Calculated properties

r²SCAN gives V2SiMoC4 (P3m1) (-1.5% biaxial strain in the (0001) plane) (remark: without LO-TO splitting) a maximum zone-center phonon frequency (no LO-TO splitting) of 774 cm⁻¹.
r²SCAN gives RbInBr6 (P1) (remark: doubtful) a hole effective mass (harmonic mean over directions) of 3.040 m_e.
r2SCAN+D3(BJ) predicts that BiSbOS2 (P4/nmm) ((001) biaxial strain, ε = -3%) has an elastic strain energy of 26.00 meV atom⁻¹ and a half-trace of the in-plane stress tensor (compression negative) of -7.001 GPa.
HSE gives SrCu2Sn2 (C2/m) (+1% strain applied along the [001] axis) a calculated band gap of 0.00 eV.
optB88-vdW gives CrB-type YGe a lowest Γ-point phonon frequency excluding acoustic modes (imaginary reported as negative) of 92.18 cm⁻¹.
vdW-DF3-opt1 predicts that V5Mo2 (I4/mmm) (at 10 GPa) has an electronic density of states near the Fermi level (within about 0.2 eV) of 1.098 states/eV per atom.
GGA-PBEsol gives Mg4ZnS5 (I-4m2) a ne − no of -0.026.
HSE gives Re4CoNiSn6 (Immm) a calculated band gap of 0.00 eV.
BEEF-vdW predicts that Mg3Ir2Ag (P4/mmm) has a formation enthalpy of -0.30 eV atom⁻¹.
r2SCAN+D3(BJ) predicts that HfZrSnS6 (R3) has a lowest Γ-point phonon frequency excluding acoustic modes (imaginary reported as negative) of 47.64 cm⁻¹.
GGA-PBEsol predicts that Ta2W4Mo (R-3m) has an electronic density of states near the Fermi level (within about 0.2 eV) of 0.386 states/eV per atom, a polycrystalline shear modulus in the Voigt-Reuss-Hill approximation of 126.3 GPa, a Young's modulus E in the Hill approximation of 330.1 GPa, an elastic tensor component C11 of 452.8 GPa, an elastic tensor component C12 of 198.1 GPa and an elastic tensor component C13 of 210.0 GPa.
r²SCAN predicts that RbYS2 (P63/mmc) ((10-10) biaxial strain, ε = +2.25%) has an elastic strain energy of 7.789 meV atom⁻¹ and a half-trace of the in-plane stress tensor (compression negative) of 1.961 GPa.
r²SCAN predicts that Sc2PN (P4/mmm) (at 3 GPa) (remark: without LO-TO splitting) has a maximum zone-center phonon frequency (no LO-TO splitting) of 462 cm⁻¹.
ωB97X gives AgCs2GaF6 (P-3m1) (on the lattice of AgTl2GaF6) a calculated band gap of 10.35 eV.
GGA-PBEsol predicts that Mg3ZnSe4 (R-3m) (at 5 GPa) has a lowest Γ-point phonon frequency excluding acoustic modes (imaginary reported as negative) of 69.96 cm⁻¹, an average lattice thermal conductivity at 300 K of 3.158 W/m·K, a κL perpendicular to c at 300 K of 3.063 W/m·K, a κph ∥ c at 300 K of 3.346 W/m·K and an average κL at 300 K (isotopically pure) of 3.216 W/m·K.
GGA-PBEsol gives CdTa2O6 (C2/m) a lowest Γ-point phonon frequency excluding acoustic modes (imaginary reported as negative) of 79.30 cm⁻¹, an average electronic part of the relative permittivity of 4.525, an average lattice thermal conductivity at 300 K of 3.938 W/m·K, an average κL at 300 K (isotopically pure) of 3.949 W/m·K and a mean long-wavelength refractive index of 2.127.